Calculated properties

formula & case & method & remark & result \\
\hline
Ge-H bond oxidation by H2O2 in water (SiGe cluster model Ge(GeH3)2(SiH3)-H) & 3 further explicit waters, etchant at 1 mol/L, one-step oxidation & r2SCAN-D4/SMD//B3LYP-D4 & this method missed its lab check & free energy of the pre-reaction complex with respect to the isolated reactants at 25 °C 26.6 kJ/mol; G_TS − ΣG(isolated reactants) (25 °C, Ge-O and H-O formed, Ge-H and O-O cleaved, 4 H transferred) 82.9 kJ/mol; ΔG of the product complex vs. separated reactants (25 °C) -329.9 kJ/mol \\
breaking of the Si-N bond by OH⁻(aq) in SiN_x modeled as the cluster Si(NH2)2(OH)-N(SiH3)2 & 3 further explicit waters, etchant at 1 mol/L, associative path & r2SCAN-D4/SMD//B3LYP-D4 & this method missed its lab check & free energy of the pre-reaction complex with respect to the isolated reactants at 25 °C -11.7 kJ/mol; free energy of the Si–O bond-forming transition state TS1 relative to the isolated reactants at 25 °C 48.5 kJ/mol; relative Gibbs energy of the intermediate adduct (25 °C, separated reactants taken as zero) 21.3 kJ/mol; ΔG(isolated reactants → transition state 2) for cleavage of the Si–N bond at 25 °C 44.7 kJ/mol; ΔG of the product complex vs. separated reactants (25 °C) -30.6 kJ/mol \\
aqueous cleavage of the Si-O bond of Si(CH2NH2)(OH)2-OSiH3 (a cluster model of a low-k film or a silane's monolayer) by F⁻ & 3 further explicit waters, etchant at 1 mol/L, associative path & ωB97M-V/SMD//B3LYP-D4 & this method missed its lab check & free energy of the pre-reaction complex with respect to the isolated reactants at 25 °C -4.3 kJ/mol; free energy of the Si–F bond-forming transition state TS1 relative to the isolated reactants at 25 °C 13.8 kJ/mol; relative Gibbs energy of the intermediate adduct (25 °C, separated reactants taken as zero) 8.6 kJ/mol; ΔG(isolated reactants → transition state 2) for cleavage of the Si–O bond at 25 °C 38.4 kJ/mol; ΔG of the product complex vs. separated reactants (25 °C) 10.5 kJ/mol \\
rupture of the silicon–oxygen bond of the low-k organosilicate model compound Si(OSiH3)(CH3)2-OSiH3 by the OH⁻ anion in an aqueous medium & 3 further explicit waters, etchant at 1 mol/L, associative path & ωB97M-V/SMD//B3LYP-D4 & this method missed its lab check & free energy of the pre-reaction complex with respect to the isolated reactants at 25 °C 35.2 kJ/mol; free energy of the Si–O bond-forming transition state TS1 relative to the isolated reactants at 25 °C 63.1 kJ/mol; relative Gibbs energy of the intermediate adduct (25 °C, separated reactants taken as zero) 42.4 kJ/mol; ΔG(isolated reactants → transition state 2) for cleavage of the Si–O bond at 25 °C 53.7 kJ/mol; ΔG of the product complex vs. separated reactants (25 °C) 2.1 kJ/mol \\
Ge–O bond cleavage in Ge(OH)2F-OSiH3 (a cluster model of SiGe oxide) by aqueous HF2⁻ & 3 further explicit waters, etchant at 1 mol/L, associative path & PBE0-D3(BJ)/SMD//B3LYP-D4 & this method missed its lab check & free energy of the pre-reaction complex with respect to the isolated reactants at 25 °C 8.2 kJ/mol; free energy of the Ge–F bond-forming transition state TS1 relative to the isolated reactants at 25 °C 17.9 kJ/mol; Gibbs free energy of the first intermediate (adduct) relative to the separated reactants at 25 °C -12.4 kJ/mol; ΔG‡ of TS2 (Ge–F bond making with H transfer, 25 °C) measured from the separated reactants 23.2 kJ/mol; free energy of intermediate 2 (an adduct) with respect to the isolated reactants at 25 °C 8.4 kJ/mol; relative free energy ΔG of the adduct INT3 at 25 °C with the separated reactants as reference 1.5 kJ/mol \\
the aqueous cleavage of the Si-C bond of Si(CH3)2(OH)-CH3 (a cluster model of a low-k organosilicate) by water & 3 further explicit waters, in pure water, dissociative path & DLPNO-CCSD(T)/CBS//B3LYP-D4 plus ωB97M-V/SMD solvation & this method missed its lab check & free energy of the pre-reaction complex with respect to the isolated reactants at 25 °C 18.2 kJ/mol; Gibbs energy of the first transition state relative to the separated reactants (Si-C breaks and 3 H transfers, 25 °C) 217.9 kJ/mol; relative Gibbs free energy of the intermediate at 25 °C (bond broken and not replaced, separated reactants = 0) 118.0 kJ/mol; ΔG of the product complex vs. separated reactants (25 °C) -82.6 kJ/mol \\
aqueous reaction of H2O2 with GeH(GeH3)2-GeH3 (a model cluster for germanium) that oxidizes the Ge–Ge bond & 3 further explicit waters, etchant at 1 mol/L, one-step oxidation & LC-ωPBE-D3(BJ)/SMD//B3LYP-D4 & this method missed its lab check & free energy of the pre-reaction complex with respect to the isolated reactants at 25 °C 24.8 kJ/mol; Gibbs energy of the transition state relative to the separated reactants (2 Ge-O bonds form, Ge-Ge breaks, O-O breaks and 4 H transfers, 25 °C) 208.7 kJ/mol; ΔG of the product complex vs. separated reactants (25 °C) -321.9 kJ/mol \\
Si–H bond oxidation in SiF3-H by aqueous peracetic acid (PAA) & 3 further explicit waters, etchant at 1 mol/L, multistep oxidation & ωB97M-V/C-PCM//B3LYP-D4 & this method missed its lab check & free energy of the pre-reaction complex with respect to the isolated reactants at 25 °C 30.1 kJ/mol; Gibbs free energy of the first transition state (Si-O bond formation and H transfer) relative to the separated reactants at 25 °C 32.3 kJ/mol; relative Gibbs energy of the intermediate adduct (25 °C, separated reactants taken as zero) 31.8 kJ/mol; ΔG of the product complex vs. separated reactants (25 °C) -427.6 kJ/mol \\
oxidative attack of H2O2 on the Si–Ge bond of the SiHF2–GeH3 cluster model of SiGe in water & 3 further explicit waters, etchant at 1 mol/L, multistep oxidation & LC-ωPBE-D3(BJ)/SMD//B3LYP-D4 & this method missed its lab check & free energy of the pre-reaction complex with respect to the isolated reactants at 25 °C 30.6 kJ/mol; Gibbs free energy of the first transition state (Si-O bond formation and H transfer) relative to the separated reactants at 25 °C 33.5 kJ/mol; relative Gibbs energy of the intermediate adduct (25 °C, separated reactants taken as zero) 33.3 kJ/mol; Gibbs free energy change from the free reactants to the second transition state (Ge–O bond forms as the Si–Ge and O–O bonds break and hydrogen is transferred) at 25 °C 78.1 kJ/mol; ΔG of the product complex vs. separated reactants (25 °C) -443.6 kJ/mol \\
the aqueous cleavage of the Si-O bond of Si(OH)3-OSi(OH)3 (a cluster model of SiO2) by water (helped by HF) & 3 further explicit waters, etchant at 1 mol/L, associative path & PBE0-D3(BJ)/SMD//B3LYP-D4 & this method missed its lab check & free energy of the pre-reaction complex with respect to the isolated reactants at 25 °C 3.7 kJ/mol; Gibbs free energy of the first transition state (Si-O bond formation and 2 H transfers) relative to the separated reactants at 25 °C 79.7 kJ/mol; relative Gibbs energy of the intermediate adduct (25 °C, separated reactants taken as zero) 69.1 kJ/mol; free energy of the second transition state (Si–O bond breaking and 2 hydrogen transfers) with respect to the isolated reactants at 25 °C 82.4 kJ/mol; ΔG of the product complex vs. separated reactants (25 °C) 24.0 kJ/mol \\
aqueous Si(OH)3-F + NH3 reaction (Si-F cleavage) & 3 further explicit waters, etchant at 1 mol/L, associative path & DLPNO-CCSD(T)/CBS//B3LYP-D4 plus ωB97M-V/SMD solvation & this method missed its lab check & free energy of the pre-reaction complex with respect to the isolated reactants at 25 °C 21.1 kJ/mol; free energy of the Si–N bond-forming transition state TS1 relative to the isolated reactants at 25 °C 36.8 kJ/mol; relative Gibbs energy of the intermediate adduct (25 °C, separated reactants taken as zero) 21.5 kJ/mol; ΔG(isolated reactants → transition state 2) for cleavage of the Si–F bond at 25 °C 82.2 kJ/mol; ΔG of the product complex vs. separated reactants (25 °C) 77.5 kJ/mol \\
HF-induced splitting of the Si–N bond in a water-solvated silicon nitride cluster (Si(NH2)2F-NH2) & 3 further explicit waters, etchant at 1 mol/L, associative path & DLPNO-CCSD(T)/CBS//B3LYP-D4 plus ωB97M-V/SMD solvation & this method missed its lab check & free energy of the pre-reaction complex with respect to the isolated reactants at 25 °C 18.8 kJ/mol; free energy of the Si–F bond-forming transition state TS1 relative to the isolated reactants at 25 °C 25.4 kJ/mol; Gibbs free energy of the first intermediate (adduct) relative to the separated reactants at 25 °C -45.8 kJ/mol; free energy of intermediate 2 (an adduct) with respect to the isolated reactants at 25 °C -46.5 kJ/mol; ΔG(isolated reactants → transition state 2) for cleavage of the Si–N bond at 25 °C -21.7 kJ/mol; ΔG of the product complex vs. separated reactants (25 °C) -127.6 kJ/mol \\